Computed values

reaction Mo(CH2CHCH2)Cp(CO)2* → Mo(cyclo[CCHCHCHCH])(CH2CHCH2)(CO)2* + H* on Mo(110) precovered with 1.7 CH2CHCH2 per nm², surface cell area 1.75 nm² by harmonic transition-state theory on optB88-vdW//rev-vdW-DF2 (remark: the same calculation in rev-vdW-DF2 missed its lab check on clean surfaces' barriers; may be too fast, as any rise to the separated fragments isn't counted) => log10 of the reactive sticking coefficient at 300 °C, neglecting site blocking by the layer 0.0
reaction Ru(Me-amd)2(CO)2* → Ru(CH3NC(CH3)NCH2)(Me-amd)(CO)2* + H* on Ru(0001) precovered with 10.1 H per nm², 1.59 nm² cell, Me-amd: N,N'-dimethylacetamidinate by harmonic transition-state theory on optB88-vdW//rev-vdW-DF2 (remark: the same calculation in rev-vdW-DF2 missed its lab check on clean surfaces' barriers; the search may have missed a lower arrangement of the layer; any barrier to entering the layer is left out; may be too fast, as any rise to the separated fragments isn't counted) => log10 of the reactive sticking coefficient at 300 °C, neglecting site blocking by the layer 0.0